formula; system; method; density ρ [g/cm^3]; average distance from each atom to its closest neighbor [Å]; shortest Si–X distance (X in the first shell) [Å]; longest Si bond length in the first coordination shell [Å]; perpendicular strain ε_⊥ along the (001) normal [%]; expt.
3C-SiC; (001) plane strained biaxially by +1%; DFT (PBEsol); 3.175; 1.896; 1.896; 1.896; -0.714; unstrained SiC (3C, F-43m): density = 3.2 g/cm³ (300 K)